DFT results

Sn₂Au₄SrBa₃ [C2]
functional: SCAN+rVV10
remark: doubtful: it includes the strain energy of another functional's geometry
ΔE_mix vs. Immm Ba₂Au₂Sn and Immm Sr₂Au₂Sn: 6.570 meV per atom